Within r²SCAN+D4, Cd2(OH)3F [Imm2] is found to have an enthalpy of formation of -1.4 eV/atom. Within DFT (r2SCAN), NpNiSi [Pnma] is found to have an enthalpy of formation of -0.7 eV/atom. Within DFT (r2SCAN), CoNi4In [F-43m] is found to have an enthalpy of formation of 0.1 eV/atom. Within DFT-PBE, La6OsI10 [P-1] is found to have an enthalpy of formation of -1.3 eV/atom. CsMgI3 [Pm-3m] was studied in DFT (r2SCAN), where its enthalpy of formation equals -1.4 eV/atom. Within hybrid DFT (HSE06), BaHfF6 [R-3] is found to have an enthalpy of formation of -4.0 eV/atom. Within DFT (r2SCAN), BaPbMgF6 [I4mm] is found to have an enthalpy of formation of -3.5 eV/atom. B1 MgO was studied in hybrid DFT (HSE06), where its enthalpy of formation equals -2.8 eV/atom. In the lab, it shows a formation enthalpy of -601.6 kJ/mol. Within DFT-PBE, Fe2O3 [C2/m] is found to have an enthalpy of formation of -1.3 eV/atom. As measured, Fe2O3 (hematite, R-3c) has a formation enthalpy of -196.5 kcal/mol (298 K). Ti2Fe3Zn2 [P6/mmm] was studied in DFT-PBE, where its enthalpy of formation equals -0.1 eV/atom. hcp Co [P63/mmc] was studied in DFT-PBE, where its enthalpy of formation equals 0.0 eV/atom. When Co (face-centered cubic, Fm-3m) is measured, the formation enthalpy is 0.11 kcal/mol (298 K, relative to hexagonal Co). Within r²SCAN+rVV10, K3ScBi2 [Ibam] is found to have an enthalpy of formation of -0.7 eV/atom.